DFT (r2SCAN) predicts that aluminum arsenide (space group F-43m) (compression ∥ [110], all other σij = 0) (remark: not checked against measurements; approximate; only a few wavevectors were tested) has a Cauchy stress at the first lattice instability (elastic type) of 20.9 GPa and a compressive strain (L0 − L)/L0 at the first loss of stability of 13.0 %.
DFT (LDA) gives polar orthorhombic (Pca21) HfO2 with Li on 6.25% of the cation sites and compensating vacancies on 4.69% of the O sites (stress-free, one quasi-random Hf30Li2O61 cell, single domain, axis 1 the long one and 3 along the polarization as counted from fluorite) (remark: not checked against measurements) a piezoelectric coefficient e33 of -0.38 C m⁻², a piezoelectric coefficient e31 of 0.64 C m⁻², a piezoelectric coefficient e32 of -0.96 C m⁻², a piezoelectric coefficient e15 of 0.23 C m⁻² and a piezoelectric coefficient e24 of 0.85 C m⁻².
DFT (r2SCAN) gives Co on Hf's site in HfZrO4 (space group Cmmm) a μ_Co in the PAW sphere at defect charge state q = +1 of 1.38 μ_B, a μ_Co in the PAW sphere at defect charge state q = 0 of 0.96 μ_B, a μ_Co in the PAW sphere at defect charge state q = -2 of 2.69 μ_B and a μ_Co in the PAW sphere at defect charge state q = -3 of 1.99 μ_B.
HSE06 on r2SCAN geometries gives an O atom (bonded to 2 In and 1 Zn; 2.85 Å from the defect) at interstitial H (charge -1; as H on metal; nearest metals Zn at 1.6 Å, In at 2.0 Å, In at 3.3 Å, In at 3.3 Å and Zn at 3.4 Å) in amorphous In-Ga-Zn oxide (In:Ga:Zn = 5:1:6) (remark: such values missed their lab check; a learned potential made the glass; usually not the lowest form at this charge; the sign means little, as η is near 1) a ¹⁷O quadrupolar coupling constant C_Q of -3.17 MHz.